LDA gives Al substituting for Mg (next to 12 Mg) in Mg14CuBi (space group P-6m2) (2.38% Al) an average DOS within approximately ±0.4 eV of the Fermi level of 0.390 states/eV per atom.

rev-vdW-DF2 gives Al2NiO4 spinel an average DOS within approximately ±0.4 eV of the Fermi level of 0.435 states/eV per atom, a spin polarization near EF of -99.92 % and a maximum atom-resolved spin moment of 1.559 μ_B.

SCAN+rVV10 predicts that tin on the gallium site (Sn_Ga) in Ga2Au (space group I4/mmm) (under -1% of biaxial strain in the (001) plane, 1 in 16) has an average DOS within approximately ±0.4 eV of the Fermi level of 0.266 states/eV per atom.

GAM gives molybdenum on the tungsten site (Mo_W) (site 3 of 3) in W3V2C2N3 (space group P3m1) (1 in 12) an average DOS within approximately ±0.4 eV of the Fermi level of 0.265 states/eV per atom.

LDA gives Cu3Au-type Pt3Mn an average DOS within approximately ±0.4 eV of the Fermi level of 0.879 states/eV per atom and a maximum atom-resolved spin moment of 3.657 μ_B. In the lab, Pt3Mn (Pm-3m) shows an ordered moment of 3.6 μB (for Mn).

HSE06 predicts that a neutral selenium antisite on the sulfur site (Se_S) (site 1 of 2) in AgY4SeS2 (space group P2/m) (32-atom cell) has an average DOS within approximately ±0.4 eV of the Fermi level of 0.449 states/eV per atom.

PBEsol predicts that silver on the aluminum site (Ag_Al) in AlNb2C MAX phase (space group P63/mmc) (1 in 8) has an average DOS within approximately ±0.4 eV of the Fermi level of 0.410 states/eV per atom.

PBEsol predicts that Li substituting for Ru in hcp Ru (space group P63/mmc) (1 in 36) has an average DOS within approximately ±0.4 eV of the Fermi level of 0.818 states/eV per atom.

MS-B86bl predicts that GaAg2Ca (space group Pnma) has an average DOS within approximately ±0.4 eV of the Fermi level of 0.347 states/eV per atom.

PBEsol predicts that RhMoNb14 (space group P4/mmm) has an average DOS within approximately ±0.4 eV of the Fermi level of 1.020 states/eV per atom.

HSE06 predicts that a neutral vacancy on the lanthanum sublattice (V_La) (next to 2 Ir) in Ga2IrLa5 (space group Pbam) (32-atom cell) has an average DOS within approximately ±0.4 eV of the Fermi level of 0.754 states/eV per atom.

r2SCAN gives gallium on the zinc site (Ga_Zn) (site 2 of 3) in Zn5Ba (space group Cmcm) (1 in 20) an average DOS within approximately ±0.4 eV of the Fermi level of 0.336 states/eV per atom.

HISS gives A15 AuNb3 an average DOS within approximately ±0.4 eV of the Fermi level of 0.967 states/eV per atom.

r2SCAN+rVV10 predicts that a neutral Co vacancy in Ti4CoPd (space group P4/mmm) (24-atom cell) has an average DOS within approximately ±0.4 eV of the Fermi level of 0.802 states/eV per atom, a spin polarization near EF of 2.50 %, a net spin magnetisation per cell of 0.993 μ_B and a maximum atom-resolved spin moment of 1.302 μ_B.

r2SCAN+D3(BJ) predicts that a neutral vacancy on the vanadium sublattice (v_V) (site 3 of 3) in NbTa2V3C6 (space group P4mm) (48-atom cell) has an average DOS within approximately ±0.4 eV of the Fermi level of 0.399 states/eV per atom.

r2SCAN gives In substituting for Sn in CaIrSn (space group P31m) (1 in 9) an average DOS within approximately ±0.4 eV of the Fermi level of 0.466 states/eV per atom.

PBEsol predicts that Ni4MnFe3 (space group I4/mmm) has an average DOS within approximately ±0.4 eV of the Fermi level of 1.097 states/eV per atom, a spin polarization near EF of 6.33 %, a maximum atom-resolved spin moment of 2.550 μ_B, a magnetocrystalline anisotropy energy (positive for an easy axis) of 0.055 meV/atom, a uniaxial magnetocrystalline anisotropy constant Ku (positive for easy axis) of 0.815 MJ/m³ and an atomic orbital magnetic moment (most magnetic element) of 0.017 μ_B.

HSE06 gives a neutral vacancy on the aluminum sublattice (V_Al) in AlPt4Mg2Si3 (space group P-4m2) (40-atom cell) an average DOS within approximately ±0.4 eV of the Fermi level of 0.332 states/eV per atom.

EV93 gives a neutral Ti vacancy (site 2 of 2) in HfTi4C5 (space group C2/m) (30-atom cell) an average DOS within approximately ±0.4 eV of the Fermi level of 0.278 states/eV per atom.

PBEsol+SOC gives a neutral vacancy on the platinum sublattice (V_Pt) (next to 12 Pt) in AlPt7 (space group Fm-3m) (32-atom cell) an average DOS within approximately ±0.4 eV of the Fermi level of 0.964 states/eV per atom.

r2SCAN predicts that zinc on the nickel site (Zn_Ni) (4-fold site) in Ni3PtSr2Ge4 (space group C222) (1 in 9) has an average DOS within approximately ±0.4 eV of the Fermi level of 0.505 states/eV per atom.

BEEF-vdW predicts that phosphorus on the copper site (P_Cu) (4-fold site) in Cu4O3 (space group I41/amd) (1 in 16) has an average DOS within approximately ±0.4 eV of the Fermi level of 0.437 states/eV per atom, a spin polarization near EF of 6.52 %, a net spin magnetisation per cell of 2.338 μ_B and a maximum atom-resolved spin moment of 0.323 μ_B.

optB88-vdW gives rhodium on the platinum site (Rh_Pt) (site 1 of 2) in Pt3TiTe8 (space group P-3m1) (1 in 12) an average DOS within approximately ±0.4 eV of the Fermi level of 0.504 states/eV per atom.

SCAN+rVV10 predicts that Zn substituting for Pd in PdNiGa (space group P4/nmm) (1 in 8) has an average DOS within approximately ±0.4 eV of the Fermi level of 0.495 states/eV per atom.

WC predicts that SnAu2Sb2 (space group R-3m) has an average DOS within approximately ±0.4 eV of the Fermi level of 0.488 states/eV per atom.

r2SCAN gives a neutral vacancy on the hafnium sublattice (V_Hf) in ZrHfCS (space group R3m) (28-atom cell) an average DOS within approximately ±0.4 eV of the Fermi level of 0.321 states/eV per atom.

HSE06 predicts that SnPdPt6 (space group P4/mmm) has an average DOS within approximately ±0.4 eV of the Fermi level of 0.712 states/eV per atom.

AM05 predicts that Bi4In2Ba3 (space group C2/m) has an average DOS within approximately ±0.4 eV of the Fermi level of 0.272 states/eV per atom.

r2SCAN predicts that Al4AgMgBa2 (space group C2/m) has an average DOS within approximately ±0.4 eV of the Fermi level of 0.608 states/eV per atom, a modulus of rigidity (Hill average) of 24.12 GPa, an E_VRH of 60.16 GPa, a mixing enthalpy with respect to R-3m BaAgAl2 and R-3m BaMgAl2 of 1.326 meV/atom, a Hill-averaged Poisson ratio of 0.247 and an isotropic aggregate VP of 4.378 km/s.

OFR2 gives molybdenum on the titanium site (Mo_Ti) in SnNbTi2 (space group P4/mmm) (1 in 16) an average DOS within approximately ±0.4 eV of the Fermi level of 0.823 states/eV per atom.

mBEEF gives a neutral vacancy on the rhodium sublattice (V_Rh) in AlNiCoRh (space group I-4m2) (32-atom cell) an average DOS within approximately ±0.4 eV of the Fermi level of 0.641 states/eV per atom, a spin polarization near EF of -43.64 %, a net spin magnetisation per cell of 20.68 μ_B and a maximum atom-resolved spin moment of 1.875 μ_B.

PBEsol predicts that a neutral vacancy on the gallium sublattice (V_Ga) in GaNi2GeO6 (space group R3) (40-atom cell) has an average DOS within approximately ±0.4 eV of the Fermi level of 0.302 states/eV per atom, a spin polarization near EF of 15.82 %, a net spin magnetisation per cell of 8.819 μ_B and a maximum atom-resolved spin moment of 1.187 μ_B.